{"formula": "amorphous InGaZnO4", "case": "O atom (bonded to 1 In, 1 Ga and 2 Zn; 3.26 Å from the defect) at an O vacancy holding one H (charge +1; as H on metal; the missing O was bonded to 1 In, 1 Ga and 1 Zn; nearest metals Ga at 2.0 Å, In at 2.3 Å, Zn at 2.5 Å, Ga at 2.8 Å and Ga at 3.2 Å)", "xc": "HSE06 on r2SCAN geometries", "remark": "such values missed their lab check; a learned potential made the glass", "quadrupole coupling C_Q of ¹⁷O [MHz]": 1.73}